Calculated properties

V5Nb3 (Cmmm, orthorhombic), (010)-oriented surface, thickness t = 11.1 Å by r2SCAN meta-GGA -> surface energy σ 2.45 J/m^2